DFT results

Compound & System & Functional & Remark & Result \\
\hline
an O vacancy with added F near the interface of amorphous SiO2 on amorphous InGaZnO4 & 3.1 Å into the amorphous InGaZnO4 from interface 2 & HSE06 hybrid DFT & one site in one model; a lower structure may be missing; not checked against measurements & binding energy versus interstitial F 5.1 Å into amorphous InGaZnO$_{4}$, positive if bound, p-type limit with E$_{F}$ at the a-InGaZnO$_{4}$ VBM -0.62 eV; E$_{b}$ (positive if bound) vs. interstitial F 5.1 Å into amorphous InGaZnO$_{4}$, E$_{F}$ at mid-gap of amorphous InGaZnO$_{4}$ 2.00 eV \\
a-SiO$_{2}$ slab with 4.1 surface OH per nm² & tris(acetylacetonato)ruthenium adsorbed on a full inhibitor layer of acetic acid (bound by AcOH + OH* → C2H3O2* + H2O; 3.4 per nm²), less one molecule per cell,, 1.45 nm² cell & r2SCAN+rVV10 & not checked against measurements; crowded by its periodic images; one patch of a glass that a learned potential made; the slab has a lower form & energy of molecular adsorption, with negative values meaning bound -1.21 eV \\
P4mm BaTiO$_{3}$(001) slab between two RuO$_{2}$-terminated SrRuO$_{3}$(001) electrodes held at the same potential & 17 cation planes thick, ending in BaO, cubic perovskite SrRuO3 strained to fit the film, abrupt single-domain model, with Sr in place of all the outermost cations at its top interface & spin-polarized r2SCAN+rVV10 on geometries relaxed without spin & not checked against measurements & energy per unit area for upward polarization relative to downward -0.02 J m⁻² \\
P42/nmc ZrO$_{2}$ containing 6.25 cation% La, 6.25 cation% Y and compensating vacancies on 3.12% of O sites & stress-free, one quasi-random Zr28La2Y2O62 cell & GGA-PBEsol & not checked against measurements & mean electronic dielectric constant 5.43 \\
bare W(110) & reaction HfCl4 → HfCl3* + Cl* at a full inhibitor layer of 1,3-diisopropylimidazol-2-ylidene (bound by IiPr → C9H15N2* + ½ H2; 1.3 per nm²), less one molecule per cell,, 1.48 nm² cell, gas at 10 Pa & transition-state theory on r2SCAN+rVV10 & not checked against measurements; from a constrained structure, not a true saddle; with estimated vibrations & lg(A/s⁻¹) for the forward reaction of the adsorbed reactant, T = 250 °C 13.1; log10 of the forward rate constant from the adsorbed state (s⁻¹) at 250 °C 8.1 \\
gas-phase ion-pair formation e⁻ + La(vinyl)Cl2 → LaCl2⁺ + C2H3⁻ + e⁻ & - & PBE0-D3(BJ)//ωB97X-D3(BJ) & not checked against measurements & thermodynamic energy threshold E$_{thr}$ at 0 K 8.74 eV \\
a-InGaZnO$_{4}$ model prepared by cooling at 270 K/ps & O atom (bonded to 1 In and 2 Ga; 3.78 Å from the defect) at an O vacancy (charge 0; the missing O was bonded to 1 In and 2 Zn; nearest metals Zn at 1.4 Å, In at 1.7 Å, Zn at 1.8 Å, In at 3.2 Å and Zn at 3.5 Å) & r2SCAN meta-GGA & such values missed their lab check; a learned potential made the glass; the structure isn't a minimum in HSE06; the sign means little, as η is near 1 & C_Q(¹⁷O) 3.19 MHz; η (EFG) 0.90 \\
SiH$_{4}$ adsorbed on Si(100)-(2×1) with one NH$_{2}$ and one H per dimer, all NH$_{2}$ on the same side of the row & coverage 0.85 per nm², intact & RPBE-D3//r2SCAN+rVV10 & not checked against measurements & adsorption energy (negative if bound) -0.18 eV \\
gas-phase reaction TeH(NHMe) → Te + MeNH2 & - & PBE0-D3(BJ) & not checked against measurements; the products need a change of spin & enthalpy of activation at 298 K (one step) 139.7 kJ/mol; one-step activation entropy at 298 K and 1 bar -3 J/(mol K) \\
gas-phase dissociative electron attachment e⁻ + BH2(OEt) → BH2 + OEt⁻ & - & ωB97M-V//ωB97X-D3(BJ) & not checked against measurements & thermodynamic energy threshold E$_{thr}$ at 0 K 4.45 eV \\
free pair of neutral helium and nickel atoms & lowest electronic state found, the interaction energy over the bare nuclei's repulsion & scalar-relativistic r2SCAN & not checked against measurements & Coulomb screening factor for atoms 0.05 Å apart 0.686; Coulomb screening factor for atoms 0.07 Å apart 0.605; Coulomb screening factor for atoms 0.1 Å apart 0.508; Coulomb screening factor for atoms 0.125 Å apart 0.446; Coulomb screening factor for atoms 0.15 Å apart 0.393; Coulomb screening factor for atoms 0.2 Å apart 0.306 \\
gas-phase fragmentation of Ni(O$_{2}$CH) into atomic nickel and O$_{2}$CH & - & ωB97M-V//ωB97X-D3(BJ) & not checked against measurements & dissociation energy at 0 K 4.21 eV \\
free pair of neutral oxygen and cadmium atoms & lowest electronic state found, head-on collision, by centre-of-mass energy & scalar-relativistic Hartree-Fock & not checked against measurements & apsis of the collision at 1 eV 1.772 Å; apsis of the collision at 3 eV 1.621 Å; apsis of the collision at 10 eV 1.385 Å; apsis of the collision at 30 eV 1.146 Å; apsis of the collision at 100 eV 0.884 Å; apsis of the collision at 300 eV 0.664 Å \\
SiO$_{2}$/Mo(110) interface with a thin melt-quenched SiO$_{2}$ layer on bcc Mo & layer of 40 atoms per nm², mean of 2 samples, 112 Å² surface cell & PBEsol + Boltzmann transport & the same calculation in r2SCAN missed its lab check; a learned potential made the layer & surface diffuseness 1 − p (0 = fully specular) 0.731; ⟨Δρ·d⟩ per surface, average over current directions, thick film 7.50 μΩ cm nm; surface-scattering contribution to the resistivity–thickness product per surface, thick-film limit, current along [001] 8.67 μΩ cm nm; surface-scattering contribution to the resistivity–thickness product per surface, thick-film limit, current along [1-10] 6.31 μΩ cm nm \\
an adlayer of NH3 on Rh(111) & 1.01 nm² cell & rev-vdW-DF2 & - & mean adsorption energy per adsorbate at 7.0 per nm² (negative values mean binding) -0.60 eV \\
gaseous NbCl4(NHMe)⁺ & doublet, cation of: tetrachloro(methylamido)niobium & ωB97X-D3(BJ) & the ion is at best metastable & zero-point vibrational energy 1.598 eV \\